Simulation summary

Crystal & Space group & Case & experimental value & Method & Remark & Result \\
\hline
NbMo₃S₃Se₅ & Cm, monoclinic & neutral molybdenum-site vacancy (next to 2 S and 4 Se), 24-atom cell, from the pure elements & - & r²SCAN-L & doubtful: it includes the strain energy of another functional's geometry & defect formation energy 5.03 eV \\
MgAg₂SnTe₃Se & Cm, monoclinic & - & - & DFT-LDA & doubtful: it includes the strain energy of another functional's geometry & energy of mixing from MgAg2SnTe4 and MgAg2SnSe4 in the I-42m structure 4.507 meV/atom \\
Ba₂PtGa & R3m, rhombohedral & (112̄0) surface, 9.0 Å film & - & HISS & doubtful: it includes the strain energy of another functional's geometry & surface energy 0.46 J/m2 \\
Au₁₃Cu₂ & P1̄, triclinic & - & - & hybrid DFT (HSE06) & doubtful: it includes the strain energy of another functional's geometry & energy of formation -0.02 eV/atom \\
L12 Ni₃Al & - & - & saturation moment per atom = 0.0575 μB (L12) & WC & - & net moment 0.18 μB/atom \\
Rb₂AgLiTe₂ & P4̄m2, tetragonal & - & - & DFT (PBEsol) & - & shear modulus (Hill average) 11.50 GPa; Young's modulus (Hill average) 29.46 GPa; elastic constant C11 43.91 GPa; elastic constant C12 9.13 GPa; elastic constant C13 15.81 GPa; elastic constant C33 32.55 GPa \\
Zr₃TiWSi₃ & P6̄c2, hexagonal & - & - & BLYP & - & density of states within about 0.4 eV of the Fermi level 0.627 states/eV per atom \\
Ca₃LaPd₄ & P4/mmm, tetragonal & calcium-site yttrium (next to 6 Ca and 8 Pd), 1 in 12 & - & MS-B86bl & - & density of states within about 0.4 eV of the Fermi level 0.390 states/eV per atom \\
La5PtZn4 & P4/mmm & (101) surface, 14.5 Å film & - & vdW-DF2 & - & work function 3.49 eV \\
Ta₃Nb₂C₂N₃ & P3m1, trigonal & tantalum-site hafnium (site 1 of 3), 1 in 12 & - & HSEsol & - & density of states within about 0.4 eV of the Fermi level 0.349 states/eV per atom \\
B8 BaO & - & (101̄0) surface, 13.0 Å film & - & HISS & doubtful: it includes the strain energy of another functional's geometry & surface energy 0.68 J/m2 \\
CsAlH₂ & Cmcm, orthorhombic & - & - & MACE-MPA-0 (machine-learned potential) & - & volume 24.1 Å³/atom \\
W₂RuNi₂Si₄ & P3m1, trigonal & - & - & DFT (PBEsol) & - & bulk modulus 197 GPa \\
Cd2Hg3Se2TeS2 & Pm & - & - & sX-LDA & doubtful: it includes the strain energy of another functional's geometry & energy of mixing from Cd2Hg3Se2Te3 and Cd2Hg3Se2S3 in the R3m structure 15.58 meV/atom \\
Mo₃VS₆Se₂ & P6̄m2, hexagonal & neutral hydrogen interstitial defect, 36-atom cell & - & HSEsol & doubtful & net spin moment of the cell 0.500 μB; largest spin moment on one atom 0.246 μB \\
Ti2NbMo3 & Amm2 & - & - & DFT (PBEsol) & - & elastic Debye temperature 377.6 K \\
Pt₂Sn₃ & R3̄c, rhombohedral & - & - & HISS & doubtful & density of states within about 0.2 eV of the Fermi level 0.250 states/eV per atom \\
VSe₂ & - & selenium-site chlorine in a sheet, 1 in 24 & - & DFT (r2SCAN) & - & work function 5.26 eV \\
Be2Si2As3P & Pm & - & - & SevenNet-0 (machine-learned potential) & - & volume 18.6 Å³/atom \\
YTaN₂ & Pnma, orthorhombic & (0 1 0) surface, 4.8 Å film & - & DFT (r2SCAN) & - & density of states within about 0.2 eV of the Fermi level 0.516 states/eV per atom \\
W₁₀GeSi₅ & C2, monoclinic & silicon-site gallium (next to 2 Ge and 8 W), 1 in 10 & - & hybrid DFT (HSE06) & - & density of states within about 0.4 eV of the Fermi level 0.409 states/eV per atom \\
WC-type ZrSe & P6̄m2, hexagonal & (112̄0) surface, 5.3 Å film & - & DFT (r2SCAN) & - & mean distance to the nearest neighbour 2.722 Å; distance between the film's outermost nuclei 4.055 Å; shortest distance between two atoms 2.703 Å \\
AlGeP & P3m1, trigonal & - & - & DFT (PBEsol) & - & calculated smallest direct gap 1.007 eV \\
CuCd2GaS4 & Cm & neutral Cd-on-Ga antisite, 32-atom cell & - & hybrid DFT (HSE06) & - & calculated widest gap near the Fermi level 0.543 eV; calculated gap between filled and empty levels 0.000 eV; largest spin moment on one atom 0.132 μB \\